Calculated properties

Within GGA-PBE, Nd3Ni2B2N3 (space group I4/mmm) is found to have a formation energy from the elements of -1.03 eV per atom.

Ta3CoB4 (space group Immm, no. 71) was studied in GGA-PBE, where its net spin moment equals 0.00 μ_B/atom.

Within GGA-PBE, ScCuSn (space group R3m) is found to have a formation energy from the elements of -0.54 eV per atom.

Within HSE, cristobalite-type BPO4 (space group I-4) is found to have a calculated energy gap of 9.52 eV.

Within r²SCAN, NaFeP (space group P4/nmm) is found to have a density ρ of 3.56 g/cc, a decomposition energy (negative if stable) of -70 meV/atom and an E_coh of 3.53 eV per atom.

HfPtZnGa4 (space group P4/mmm, no. 123) was studied in r²SCAN, where its density ρ equals 10.11 g/cc, its decomposition energy (negative if stable) equals 46 meV/atom, its E_coh equals 4.02 eV per atom and its D(EF) equals 0.31 per eV per atom.

(NH4)2(Br3)Br (space group P2221, no. 17) was studied in a fit to the RPA's screening (on r2SCAN's bands), where its screening parameter μ equals 1.15 Å⁻¹.

Within r2SCAN+U, Cs5Co2F12 (space group Cmmm, no. 65) is found to have a V/N of 19.9 Å³ per atom.